Q: What does DFT-r2SCAN give for Cu3 Li1 Te4 Ti1 (space group P-43m, cubic) (+4.5% biaxial strain parallel to (111))?
A: The E_strain is 19.75 meV/atom and the avg. in-plane stress (+ = tension) is 2.724 GPa.

Task: estimate the DFT-PBEsol result for B2 Ga2 In1 P5 (space group Cm, monoclinic) (remark: without LO-TO splitting).
Answer: highest optical phonon frequency at Γ 669 cm^-1